* MgZn₂Te₃ (Cm), ε = +3% along [100], all other strain components zero: GGA-PBEsol (remark: without LO-TO splitting) highest phonon wavenumber at q = 0 (without LO–TO splitting) 273 cm^-1
* CCr₂ (P3̄m1): r²SCAN average volume per atom 9.7 Å3/atom
* Ti₃NbN₄ (Pm3̄m): SevenNet-l3i5 (machine-learned potential) longitudinal sound speed in the polycrystalline material 8.742 km s⁻¹, aggregate shear-wave velocity VS 4.490 km s⁻¹, elastic Debye temperature θD 694.7 K
* TiTaO₄ (P4̄m2): PET-OMat-S (machine-learned potential) (remark: without LO-TO splitting) highest phonon wavenumber at q = 0 (without LO–TO splitting) 673 cm^-1
* BaPbZr₂O₆ (Pmm2), under uniaxial strain of +0.8% in the [001] direction: PBE0@PBE calculated lowest direct band-gap energy E_dir 5.685 eV
* PtNi6 (C2/m), spins alternating (010) planes: GGA-PBEsol net spin moment 0.00 μB per atom
* SnWO₅ (Pmn2₁), biaxial ε∥ = -4.5%, (010) plane: GGA-PBEsol E_strained − E_unstrained 79.36 meV/atom, mean in-plane normal stress in the tension-positive convention -20.82 GPa
* Ga2AlP2As (P3m1): PET-MAD-S 1.6 (machine-learned potential) formation energy from the elements -0.56 eV/atom
* GeSi₄C₅ (Cm), under uniaxial strain of -1.5% in the [010] direction: GFN1-xTB (tight binding) E_strained − E_unstrained 2.783 meV/atom, axial stress under uniaxial loading (tensile positive) -5.202 GPa
* In7P5As2 (R3m), -2.4% uniaxial strain along [0001]: GGA-PBEsol (remark: doubtful: the gap is so narrow that the bands may be inverted) electron effective mass 0.02 m0
* indium bismuthide (P4/nmm): r²SCAN+D4 (remark: doubtful: it relaxed to a cell whose proportions differ from the given one's by over 8%) DOS near EF (about ±0.2 eV) 0.246 states/eV per atom, Fermi velocity averaged over the Fermi surface 7.021 10⁵ m/s
* CdF2, sheet, +3.2% uniaxial strain along a shortest lattice vector: r²SCAN (remark: doubtful) hole eff. mass (directional harmonic avg.) 2.159 m0